First-principles data

formula; symmetry; method; shear modulus (Hill average) [GPa]; Young's modulus (Hill average) [GPa]
TaMo5; P2/m; PET-MAD-S 1.6 (machine-learned potential); 94.35; 239.8